Simulation summary

Formula	Space group	Theory	Mean atomic volume [A^3/atom]
CGaMoZr	#156	HSE06	14.7